Calculated properties

Compound; Symmetry; Theory; Result
orthorhombic Cl6CoTl3; #36; r2SCAN+U+rVV10; "ρλ along the worst axis 192 ×10⁻¹⁶ Ω m²; spin polarization of the current -90 %"
Zr2Ti4Cu3N3; C2/c; r²SCAN; "Zr 4d orbital occupancy per atom 2.9; normalized first moment of the occupied Zr 4d projected density of states about EF -2.46 eV; Ti 3d orbital occupancy per atom 2.7; normalized first moment of the occupied Ti 3d projected density of states about EF -2.55 eV; Cu 3d orbital occupancy per atom 9.6; normalized first moment of the occupied Cu 3d projected density of states about EF -3.20 eV"
Ni7Au2; P-31m; r²SCAN; "minimum Ni–Ni interatomic distance 2.39 angstrom; shortest Ni–Au bond length 2.62 angstrom"
trigonal Cr8HfTa3; #156; r²SCAN; bulk modulus B 244 GPa
orthorhombic Ga3Nb12Pt; #47; r²SCAN; cell volume per atom 17.2 Å³ per atom
murdochite-type Mg6MnO8; -; r2SCAN+U shifted to the HSE06 gap; "direct absorption onset at α = 10 μm⁻¹ 4.74 eV; direct-transition absorption coefficient α(589 nm) 0.00 per μm; theoretical maximum power conversion efficiency of a 0.5 μm thick solar cell from direct absorption 0.0 %"
triclinic F6InMn; #2; r2SCAN+U; spontaneous magnetization 0.43 T
CaLaPd5Ge2; P4/mmm; r²SCAN; mean imaginary part of the interband dielectric function from 800 to 2500 nm 32